rev-vdW-DF2 run on reaction Ti(CH3CH(CH3)O)2(NH3)* → Ti(CH3CH(CH3)O)2* + NH3* on N/Ti-terminated TiN(100) finished: Ti-N distance in the transition state (breaking bond) = 2.60 Å, magnitude of the transition state's imaginary frequency (rigid slab) = 167 cm-1, net Bader charge on the adsorbate in the transition state = -0.02 e, zero-point correction to the forward barrier = -0.03 eV